First-principles data

the gas-phase protolysis Ta(NH2)I4 + NH3 → Ta(NH2)2I3 + HI | transition-state theory with Eckart tunneling on PBE0-D3(BJ)//ωB97X-D3(BJ) (remark: the same calculation in ωB97M-V missed its lab check on rates) | log10 rate constant (cm3 molecule-1 s-1, 100 °C, high-P limit): -15.5 | log10 rate constant (cm3 molecule-1 s-1, 200 °C, high-P limit): -15.1 | log10 rate constant (cm3 molecule-1 s-1, 300 °C, high-P limit): -14.8 | log10 rate constant (cm3 molecule-1 s-1, 400 °C, high-P limit): -14.5
gas-phase protolysis Pt(CH3)2CpCl + HCl → Pt(CH3)CpCl2 + CH4 | transition-state theory with Eckart tunneling on PBE0-D3(BJ)//ωB97X-D3(BJ) (remark: the same calculation in ωB97M-V missed its lab check on rates) | log10 rate constant (cm3 molecule-1 s-1, 100 °C, high-P limit): -31.6 | log10 rate constant (cm3 molecule-1 s-1, 200 °C, high-P limit): -27.6 | log10 rate constant (cm3 molecule-1 s-1, 300 °C, high-P limit): -25.0 | log10 rate constant (cm3 molecule-1 s-1, 400 °C, high-P limit): -23.2
gas-phase proton-transfer reaction Al(CH3)2F + HF → Al(CH3)F2 + CH4 | transition-state theory with Eckart tunneling on PBE0-D3(BJ)//ωB97X-D3(BJ) (remark: the same calculation in ωB97M-V missed its lab check on rates; overstated, as the saddle lies below the reactants) | log10 rate constant (cm3 molecule-1 s-1, 100 °C, high-P limit): -9.9 | log10 rate constant (cm3 molecule-1 s-1, 200 °C, high-P limit): -10.5 | log10 rate constant (cm3 molecule-1 s-1, 300 °C, high-P limit): -10.9 | log10 rate constant (cm3 molecule-1 s-1, 400 °C, high-P limit): -11.2
gas-phase proton-transfer reaction ZrCl4 + CH3SH → Zr(CH3S)Cl3 + HCl | transition-state theory with Eckart tunneling on ωB97M-V//ωB97X-D3(BJ) (remark: this method missed its lab check on rates) | log10 rate constant (cm3 molecule-1 s-1, 100 °C, high-P limit): -22.4 | log10 rate constant (cm3 molecule-1 s-1, 200 °C, high-P limit): -20.5 | log10 rate constant (cm3 molecule-1 s-1, 300 °C, high-P limit): -19.3 | log10 rate constant (cm3 molecule-1 s-1, 400 °C, high-P limit): -18.4
gas-phase proton-transfer reaction AlH(C2H5)2 + H2 → AlH2(C2H5) + C2H6 | transition-state theory with Eckart tunneling on CCSD(T)//ωB97X-D3(BJ) (remark: the same calculation in ωB97M-V missed its lab check on rates) | log10 rate constant (cm3 molecule-1 s-1, 100 °C, high-P limit): -27.2 | log10 rate constant (cm3 molecule-1 s-1, 200 °C, high-P limit): -24.2 | log10 rate constant (cm3 molecule-1 s-1, 300 °C, high-P limit): -22.1 | log10 rate constant (cm3 molecule-1 s-1, 400 °C, high-P limit): -20.7
the gas-phase protolysis GeCl3I + HI → GeCl2I2 + HCl | transition-state theory with Eckart tunneling on PW6B95-D3(BJ)//ωB97X-D3(BJ) (remark: the same calculation in ωB97M-V missed its lab check on rates) | log10 rate constant (cm3 molecule-1 s-1, 100 °C, high-P limit): -31.2 | log10 rate constant (cm3 molecule-1 s-1, 200 °C, high-P limit): -27.4 | log10 rate constant (cm3 molecule-1 s-1, 300 °C, high-P limit): -24.9 | log10 rate constant (cm3 molecule-1 s-1, 400 °C, high-P limit): -23.1
gas-phase abstraction Ta(N(CH3)2)5 + CH3 → Ta(CH3NCH2)(N(CH3)2)4 + CH4 | transition-state theory with Eckart tunneling on PW6B95-D3(BJ)//ωB97X-D3(BJ) (remark: not checked against measurements) | log10 rate constant (cm3 molecule-1 s-1, 100 °C, high-P limit): -15.5 | log10 rate constant (cm3 molecule-1 s-1, 200 °C, high-P limit): -15.1 | log10 rate constant (cm3 molecule-1 s-1, 300 °C, high-P limit): -14.7 | log10 rate constant (cm3 molecule-1 s-1, 400 °C, high-P limit): -14.4
the gas-phase reaction HfCl4 + SiH3OSiOSiH3 → Hf(SiCl(OSiH3)2)Cl3, second reactant: a molecular model of a twofold Si, which is a silylene; surface modeled: silica | transition-state theory with Eckart tunneling on r2SCAN-D4//ωB97X-D3(BJ) (remark: not checked against measurements; overstated, as the saddle lies below the reactants) | log10 rate constant (cm3 molecule-1 s-1, 300 °C, high-P limit): -10.7
ligand redistribution ReF6(g) + SiH2Cl2(g) → ReHF5(g) + SiHCl2F(g) | transition-state theory with Eckart tunneling on PW6B95-D3(BJ)//ωB97X-D3(BJ) (remark: not checked against measurements; strong spin-orbit coupling is left out) | log10 rate constant (cm3 molecule-1 s-1, 100 °C, high-P limit): -24.9 | log10 rate constant (cm3 molecule-1 s-1, 200 °C, high-P limit): -22.8 | log10 rate constant (cm3 molecule-1 s-1, 300 °C, high-P limit): -21.3 | log10 rate constant (cm3 molecule-1 s-1, 400 °C, high-P limit): -20.3
the gas-phase abstraction Ti(N(CH3)2)2Cl2 + CH3 → Ti(N(CH3)2)2Cl + CH3Cl | transition-state theory with Eckart tunneling on ωB97M-V//ωB97X-D3(BJ) (remark: not checked against measurements) | log10 rate constant (cm3 molecule-1 s-1, 100 °C, high-P limit): -25.4 | log10 rate constant (cm3 molecule-1 s-1, 200 °C, high-P limit): -22.9 | log10 rate constant (cm3 molecule-1 s-1, 300 °C, high-P limit): -21.3 | log10 rate constant (cm3 molecule-1 s-1, 400 °C, high-P limit): -20.1
gas-phase proton-transfer reaction TaBr2Cl3 + HCl → TaBrCl4 + HBr | transition-state theory with Eckart tunneling on CCSD(T)//ωB97X-D3(BJ) (remark: the same calculation in ωB97M-V missed its lab check on rates; its basis overbinds saddles with such heavy atoms, so the barrier is probably too low) | log10 rate constant (cm3 molecule-1 s-1, 100 °C, high-P limit): -16.1 | log10 rate constant (cm3 molecule-1 s-1, 200 °C, high-P limit): -15.6 | log10 rate constant (cm3 molecule-1 s-1, 300 °C, high-P limit): -15.2 | log10 rate constant (cm3 molecule-1 s-1, 400 °C, high-P limit): -14.8
SiH3N(CH3)2(g) + H2O2(g) → SiH2(N(CH3)2)(OOH)(g) + H2(g) | transition-state theory with Eckart tunneling on PW6B95-D3(BJ)//ωB97X-D3(BJ) (remark: the same calculation in ωB97M-V missed its lab check on rates) | log10 rate constant (cm3 molecule-1 s-1, 100 °C, high-P limit): -32.1 | log10 rate constant (cm3 molecule-1 s-1, 200 °C, high-P limit): -28.4 | log10 rate constant (cm3 molecule-1 s-1, 300 °C, high-P limit): -26.0 | log10 rate constant (cm3 molecule-1 s-1, 400 °C, high-P limit): -24.2